At the r²SCAN+rVV10 level, a shorted capacitor of tetragonal (P4mm) PbTiO3 (001) between SrO-ended SrRuO3(001) electrodes (17 cation planes thick, ending in TiO2, cubic perovskite SrRuO3 strained to fit the film, abrupt single-domain model, with Sn in place of all the outermost cations at its top interface, polarized toward the top interface, at the interface that the polarization points toward) (remark: not checked against measurements) shows an areal density of contacts from the film's Sn to the electrode's O of 6.6 per nm², a shortest length of contacts from the film's Sn to the electrode's O of 2.02 Å, a mean length of contacts from the film's Sn to the electrode's O of 2.02 Å, an areal density of contacts from the film's Sn to the electrode's Sr of 26.6 per nm², a shortest length of contacts from the film's Sn to the electrode's Sr of 3.56 Å and a mean length of contacts from the film's Sn to the electrode's Sr of 3.56 Å.